- bare RuAl(110) surface, surface Ru atom (bonded to 6 Al and 4 Ru, and to S of the adsorbate; 0.1 Å above the adsorbate-free surface's top heavy atom) beside reacted BuSH (split into C4H9S (on Ru) and H (on Ru)), coverage 1.00 per nm²: RPBE ΔSCF on r2SCAN+rVV10 geometries (remark: its lab check passed, but had no case like this; its calibration, in a metal, may not carry over; other products may be lower) BE(Ru 3d5/2) relative to the Fermi edge with single-line experimental calibration 279.00 eV
- Ru(0001)-(2×2) with 0.25 ML of O in hcp sites, surface Ru atom (bonded to H and 9 Ru; 1.2 Å below the adsorbate-free surface's top heavy atom; one of 2 alike) beside intact adsorbed 3-hexyne, coverage 0.99 per nm²: r2SCAN ΔSCF on r2SCAN+rVV10 geometries (remark: its lab check passed, but had no case like this) BE(Ru 3d5/2) relative to the Fermi edge with single-line experimental calibration 279.53 eV, E_B(Ru 3d5/2) − E_B(substrate Ru 3d5/2) -0.46 eV, Ru 3d5/2 initial-state shift vs. the substrate line -0.41 eV, ΔBE_final(Ru 3d5/2) vs. substrate peak -0.05 eV
- α-cristobalite SiO2(101) with 4.9 single silanols per nm², Ru atom (in HRu; bonded to H, and to 3 O of the surface) of the adsorbed product of the step O-Ru(C5H5)* + H2 → O-RuH* + CpH (earlier: RuCp2 binds at O-H and loses Cp as CpH), coverage 0.61 per nm²: HSE06 ΔSCF on r2SCAN+rVV10 geometries (remark: its lab check passed, but had no case like this; its calibration, in a metal, may not carry over; the product may have lower forms; about the mean of a spin-split line; less sure for a transition metal in a compound) Ru 3d5/2 XPS peak position on a binding-energy scale zeroed at the adsorbate-free surface's vacuum level and calibrated with one measured line 286.59 eV